{"compound": "Zr-Cd compound Zr3Cd", "space_group": "Pm-3n", "method": "PBEsol", "near-Fermi-level density of states (DOS, window half-width ≈ 0.4 eV) [states/eV per atom]": 0.954}